Computed values

With B2GP-PLYP-D3(BJ)//ωB97X-D3(BJ), we obtain for the gas-phase EI fragmentation pathway SiF2ClBr + e⁻ → SiF2Br + Cl⁺ + 2e⁻ (remark: not checked against measurements) a 0 K thermochemical limit for the reaction of 17.66 eV.

With r2SCAN-D4//ωB97X-D3(BJ), we obtain for the gas-phase EI fragmentation pathway GaH2I + e⁻ → GaH2 + I⁺ + 2e⁻ (remark: not checked against measurements) a 0 K thermochemical limit for the reaction of 13.66 eV.